Computed values

Within WC, orthorhombic NaAgIn2Se4 [Aem2] (remark: doubtful: it includes the strain energy of another functional's geometry) is found to have a total energy with respect to the I-4-ordered phase of 41.00 meV atom⁻¹.
orthorhombic Cd2GeSe4 [Ama2] was studied in PBEsol+D3(BJ) (remark: doubtful: it includes the strain energy of another functional's geometry), where its total energy with respect to the I-4-ordered phase equals 110.7 meV atom⁻¹.
triclinic MgCdGe2As4 [P1] was studied in r2SCAN+D3(BJ) (remark: doubtful: it includes the strain energy of another functional's geometry), where its total energy with respect to the I-4-ordered phase equals 0.368 meV atom⁻¹.
Within DFT-LDA, monoclinic AgCuHgGeTe4 [C2] (C2 order) (remark: doubtful: it includes the strain energy of another functional's geometry) is found to have a total energy with respect to the I-4-ordered phase of 57.92 meV atom⁻¹.
Within DFT (PBEsol), orthorhombic MgAg2SnTe4 [Aem2] is found to have a total energy with respect to the I-4-ordered phase of 4.665 meV atom⁻¹.
orthorhombic Ag2ZnCl4 [Fmm2] was studied in DFT (r2SCAN) (remark: doubtful: it includes the strain energy of another functional's geometry), where its total energy with respect to the I-4-ordered phase equals 3.126 meV atom⁻¹.
InGaAlTe4 [P-4] (P-4 order with 67% unlike pairs) was studied in DFT (r2SCAN) (remark: doubtful: it includes the strain energy of another functional's geometry), where its total energy with respect to the I-4-ordered phase equals 8.538 meV atom⁻¹.
BeHgGe2P4 [Fmm2] was studied in DFT (PBEsol), where its total energy with respect to the I-4-ordered phase equals 5.562 meV atom⁻¹.
Within PBEsol+D3(BJ), orthorhombic CdHgZn2S4 [Ama2] (remark: doubtful: it includes the strain energy of another functional's geometry) is found to have a total energy with respect to the I-4-ordered phase of 14.98 meV atom⁻¹.
Within hybrid DFT (HSE06), orthorhombic Ag4Cl2IBr [Ama2] is found to have a total energy with respect to the I-4-ordered phase of 5.895 meV atom⁻¹.
orthorhombic Cd4SeSPo2 [Aem2] was studied in hybrid DFT (HSE06), where its total energy with respect to the I-4-ordered phase equals 1.177 meV atom⁻¹.
Within PBEsol+D3(BJ), monoclinic MgBeSnPbAs4 [C2] (C2 order) (remark: doubtful: it includes the strain energy of another functional's geometry) is found to have a total energy with respect to the I-4-ordered phase of -5.231 meV atom⁻¹.
orthorhombic SnGe2C4Si [Aem2] was studied in HSEsol (remark: doubtful: it includes the strain energy of another functional's geometry), where its total energy with respect to the I-4-ordered phase equals 6.041 meV atom⁻¹.
Within hybrid DFT (HSE06), orthorhombic Li2InBS4 [Aem2] (remark: doubtful: it includes the strain energy of another functional's geometry) is found to have a total energy with respect to the I-4-ordered phase of 38.35 meV atom⁻¹.
orthorhombic MgBeSnPbP4 [Aem2] was studied in SG4, where its total energy with respect to the I-4-ordered phase equals 18.25 meV atom⁻¹.
orthorhombic Cd2SnSiAs4 [Aem2] was studied in SCAN (remark: doubtful: it includes the strain energy of another functional's geometry), where its total energy with respect to the I-4-ordered phase equals 22.33 meV atom⁻¹.
Within DFT (r2SCAN), orthorhombic Ag2CuAsS4 [Fmm2] is found to have a total energy with respect to the I-4-ordered phase of 31.43 meV atom⁻¹.
Within MS0, orthorhombic AgCuHgSnSe4 [Ama2] (remark: doubtful: it includes the strain energy of another functional's geometry) is found to have a total energy with respect to the I-4-ordered phase of 42.57 meV atom⁻¹.
orthorhombic Ag2InAsS4 [Fmm2] was studied in hybrid DFT (HSE06) (remark: doubtful: it includes the strain energy of another functional's geometry), where its total energy with respect to the I-4-ordered phase equals -9.242 meV atom⁻¹.
tetragonal MgAl2Se4 [I-42m] was studied in r2SCAN0 (remark: doubtful: it includes the strain energy of another functional's geometry), where its total energy with respect to the I-4-ordered phase equals 25.69 meV atom⁻¹.
orthorhombic BeZnSi2P4 [Ama2] was studied in DFT (r2SCAN), where its total energy with respect to the I-4-ordered phase equals 70.91 meV atom⁻¹.
orthorhombic HgZnSn2Sb4 [Ama2] was studied in vdW-DF-cx (remark: doubtful: it includes the strain energy of another functional's geometry), where its total energy with respect to the I-4-ordered phase equals 21.68 meV atom⁻¹.
orthorhombic Ag2InSbSe4 [Ama2] was studied in hybrid DFT (HSE06), where its total energy with respect to the I-4-ordered phase equals -16.80 meV atom⁻¹.
orthorhombic BeCu2GeS4 [Ama2] was studied in B3PW91 (remark: doubtful: it includes the strain energy of another functional's geometry), where its total energy with respect to the I-4-ordered phase equals 37.13 meV atom⁻¹.